ordered Si0.5Sn0.5 (space group P6_3mc, #186), -1.5% biaxial strain in (0001), no Poisson relaxation
functional: r2SCAN+D3(BJ)+SOC
computed smallest direct gap: 0.784 eV

PtS-type platinum monoxide
functional: r2SCAN
bulk modulus: 211 GPa

AuBa2O2I (space group R-3m, #166)
functional: PBEsol
elastic constant C33: 64.52 GPa
elastic constant C44: 12.12 GPa
Poisson's ratio (Hill average): 0.355
longitudinal speed of sound in a polycrystal: 3.121 km/s
transverse speed of sound in a polycrystal: 1.478 km/s
elastic Debye temperature: 163.4 K

Cd5S3Te2 (space group R3m)
functional: PBEsol
formation energy: -0.5 eV/atom